DFT results

We ran r²SCAN on nitrogen trapped by the platinum vacancy in cubic PtAl2 (Fm-3m, No. 225) (N coordinated by 4 Al) and found that its Bader charge on N is -2.40 e and its N Bader volume is 19.6 Å^3.
When Ti on Si's site next to a vacancy of N in beta-Si3N4 (P63/m) (charge +1, on the N site with 3 Si at 1.73 Å, atom: N with 2 Si at 1.72 to 1.73 Å and 1 Ti at 1.87 Å, 1.9 Å from the defect) is calculated with r²SCAN (remark: the vacancy's electrons may be shared out unevenly), the ground-state Bader charge of N is -2.00 e and the change in N Bader charge relative to the perfect crystal is 0.31 e.
We ran r2SCAN on r2SCAN+rVV10 geometries on an N atom (bonded to 3 F, and to Hf of the surface) of intact adsorbed NF3 on hydroxylated monoclinic HfO2(-111), with 2.3 terminal OH and 2.3 bridging OH per nm² (coverage 0.76 per nm²) (remark: at best metastable, as a reacted form is lower; less sure, as electrons probably drifted into a level that the hole pulls down) and found that its Bader charge on core-ionised N, counting the hole's positive charge is 0.50 e and its Bader electron gain ΔN of the adsorbate in response to core ionization (overestimates the transferred charge) is 0.45.
When a silicon–oxygen divacancy in sinoite (Si2N2O) (charge -2, atom: N with 2 Si at 1.62 Å, 1.9 Å from the defect) is calculated with r²SCAN (remark: the vacancy's electrons may be shared out unevenly), the ground-state Bader charge of N is -2.21 e and the change in N Bader charge relative to the perfect crystal is 0.10 e.
We ran r2SCAN on r2SCAN+rVV10 geometries on an N atom (in C2H6N; bonded to 2 C, and to 2 Ru of the surface) of the adsorbed product of the step SiMe3* → SiMe2* + Me* (earlier: SiMe3(NMe2) dissociates at its bond to NMe2) on clean Ru(0001) (adsorbate coverage of 0.99 per nm²) (remark: the product may have lower forms) and found that its ground-state Bader charge of N is -1.09 e, its Bader charge on core-ionised N, counting the hole's positive charge is -1.13 e and its Bader electron gain ΔN of the adsorbate in response to core ionization (overestimates the transferred charge) is 0.72.
We ran r²SCAN on C on Si's site next to N on O's site in alpha-quartz SiO2 (P3221) (charge -1, atom: N with 1 C at 1.32 Å and 1 Si at 1.63 Å, part of the defect) and found that its ground-state Bader charge of N is -1.82 e.
When an N atom (in C6H18HfN3; bonded to 2 C and Hf; one of 3 alike) of the adsorbed product of the step Si-H* + Hf(NMe2)4 → Si-Hf(NMe2)3* + HNMe2 on H-terminated Si0.5Ge0.5(100)-(2×1) (one H per dimer atom) (adsorbate coverage of 0.82 per nm²) is calculated with r2SCAN on r2SCAN+rVV10 geometries (remark: one random arrangement of the alloy; the product may have lower forms), the ground-state Bader charge of N is -1.31 e, the Bader charge on core-ionised N, counting the hole's positive charge is -1.20 e, the Bader electron gain ΔN of the adsorbate in response to core ionization (overestimates the transferred charge) is 0.20 and the range (max − min) of N 1s shifts over like atoms in the initial-state approximation is 0.08 eV.
When a silicon dopant on a gallium site in hexagonal GaN (charge state +1) is calculated with r²SCAN, the average Bader charge of 4 N atoms 1.8 Å from the defect center is -1.86 e and the average Bader charge of 12 Ga atoms 3.2 Å from the defect center is 1.62 e.